(100)-oriented monoclinic FePdNi₄ surface in C2/m, #12, 3.8-Å-thick slab
functional: DFT (r2SCAN)
work function φ: 4.21 eV

(110)-oriented tetragonal Hf₅Pd₃ surface in P4/mmm, #123, 9.1-Å-thick slab
functional: MVS
work function φ: 3.88 eV

Ca₂YGa₆, (101̄0)-oriented slab, thickness ≈ 13 Å, indexed as {11-20} in the underlying hexagonal cell
functional: HSE12s+SOC
work function φ: 4.19 eV

(010)-oriented orthorhombic MgZr₃Pt₂PdAl₂ surface in Amm2, #38, 18.6-Å-thick slab
functional: hybrid DFT (HSE06)
work function φ: 3.86 eV

(101̄0)-oriented hexagonal CaMgIn surface in P6̄2m, #189, 20.7-Å-thick slab
functional: SG4
work function φ: 3.04 eV

(101)-oriented tetragonal Hf₅SnSb₂ surface in I4/mcm, #140, 12.5-Å-thick slab
functional: vdW-DF-C09
work function φ: 3.73 eV

(001)-oriented cubic plutonium antimonide surface in Fm3̄m, #225, 15.3-Å-thick slab
functional: mTASK
work function φ: 3.60 eV

(101̄0)-oriented hexagonal Ca₂RhAl₃ surface in P6₃/mmc, #194, 9.6-Å-thick slab
functional: DFT (PBEsol)
work function φ: 2.98 eV